First-principles data

Compound, Theory, Result
"In_Si at the a-Ti0.50Si0.50/Si contact (plane 3, site 2, 4 Si neighbours, sample 1)", HSE06 + SOC, segregation energy relative to the bulk -0.556 eV; Φ_Bn shift 0.410 eV
"S_Si point defect in layer 1 of Si0.5Ge0.5/a-Ti0.50(Si,Ge)0.50 interface sample 2 (site 1, coordination environment: 3 Ti, 2 Ge, 1 Si)", "r2SCAN (our DFT code, unrelaxed)", segregation energy relative to the bulk -1.71 eV; Φ_Bn shift -0.0586 eV
"Sn for Si in plane 4 (site 2, with 4 Si as neighbours) at a contact of amorphous Ti0.50Si0.50 on Si, sample 11", "r2SCAN (VASP, unrelaxed)", segregation energy relative to the bulk -0.0995 eV; Φ_Bn shift -0.00406 eV
"B for Si in the film (site 4, with 7 Ti and 2 Si as neighbours) at a contact of amorphous Ti0.50Si0.50 on Si, sample 1", "PET-MAD (a learned potential, unrelaxed)", segregation energy relative to the bulk -0.43 eV